Calculated properties

We ran PBEsol+D3(BJ) on beta-magnesium silicide (ε$_{biax}$ = +3% in the (110) plane) and found that its E(ε) − E(0) is 15.35 meV atom⁻¹ and its mean in-plane normal stress in the tension-positive convention is 3.806 GPa.
When HgSnSe [Cmme] (-1% biaxial strain in the (001) plane) is calculated with r²SCAN+rVV10, the longest center-to-vertex distance in the Hg coordination polyhedron is 3.533 Å and the ε$_{zz}$ (z normal to the (001) plane) is 0.307 %.
We ran r²SCAN on tetragonal Na$_{2}$RbSbO$_{4}$ [I$\bar{4}$2m] and found that its average electron effective mass is 0.46 m₀.
When tetragonal MgC$_{2}$ (magnesium acetylide) [P4$_{2}$/mnm] is calculated with rVV10, the lowest optical-branch frequency at the BZ center (negative for an imaginary mode) is -100.1 cm-1.
When W2Ru2CuAl3 [P4mm] is calculated with PET-MAD-S 1.6 (machine-learned potential), the G$_{Hill}$ is 66.86 GPa, the Hill-averaged Young's modulus is 177.2 GPa, the elastic stiffness c11 is 192.8 GPa, the elastic stiffness c12 is 139.0 GPa, the elastic stiffness c13 is 156.3 GPa and the elastic stiffness c33 is 263.8 GPa.
We ran r²SCAN on tetragonal AlAgSiS$_{4}$ [I$\bar{4}$] and found that its harmonic average of the effective mass of holes over crystal directions is 1.039 m₀.
When stannite CdAg$_{2}$GeSe$_{4}$ is calculated with PBE0, the volume per atom is 27 Å³/atom.
We ran GGA-PBEsol on Sr2Cu2CdO2Se2 [I4/mmm] (on the lattice of Sr2Cu2ZnO2Se2) and found that its lowest optical-branch frequency at the BZ center (negative for an imaginary mode) is -211.3 cm-1.
We ran MACE-MPA-0+D3(BJ) (machine-learned potential) on tetragonal ZnCdMg$_{2}$O$_{4}$ [P4mm] and found that its elastic stiffness c44 is 63.52 GPa, its VRH Poisson's ratio is 0.332, its polycrystalline longitudinal sound velocity is 6.209 km/s, its polycrystalline transverse sound velocity is 3.115 km/s and its Debye temperature Θ$_{D}$ from the average sound velocity is 471.7 K.
When GeBi2Te4 [R-3m] (-2.4% uniaxial strain along [1-100]) is calculated with r²SCAN+rVV10, the lowest optical-branch frequency at the BZ center (negative for an imaginary mode) is 27.03 cm-1.
When monoclinic BiSb$_{3}$Te$_{6}$ [Cm] is calculated with PET-OMAD-S+D3(BJ) (machine-learned potential), the formation energy from the elements is -0.1 eV atom⁻¹.
We ran HSE06 on trigonal Ir$_{2}$Pt [P$\bar{3}$m1] and found that its D(E) averaged from about 0.2 eV below to about 0.2 eV above E$_{F}$ is 0.822 states/eV per atom and its average v$_{F}$ is 6.144 10⁵ m/s.